Computed values

- substitutional Re on the In site in freestanding InSe monolayer: r2SCAN+rVV10 q at EF = E_VBM + Eg/2 0.00 e
- wurtzite GaN in P63mc, Mn on Ga's site next to P on N's site, charge +2, spin 1, about C3v symmetry, nucleus: Ga with 4 N at 1.94 to 1.98 Å, 4.82 Å from the atom with the most spin: r2SCAN on HSE06 geometries (remark: the isotropic part lacks core polarization; in a test radical the isotropic part was over 25% off the all-electron value) Fermi contact term for ⁶⁹Ga 0.80 MHz, ⁶⁹Ga anisotropic hyperfine parameter b (A∥ = a + 2b) 0.26 MHz